Simulation summary

HSE06 on r²SCAN geometries gives a Ga atom (bonded to 4 O; 3.61 Å from the defect) at an O vacancy holding one H (charge -1; as H on metal; the missing O was bonded to 1 In, 2 Ga and 1 Zn; nearest metals Ga at 1.8 Å, In at 2.5 Å, Ga at 2.5 Å, Zn at 2.7 Å and Zn at 2.9 Å) in amorphous InGaZnO4 of low density (5.53 g/cm³) (remark: such values missed their lab check; a learned potential made the glass; it may ionize in a larger cell; metals trap two of the electrons, and in HSE06 such forms are almost never as stable as charge +1; includes a lasting rearrangement of the glass) a C_Q(⁷¹Ga) of -14.2 MHz.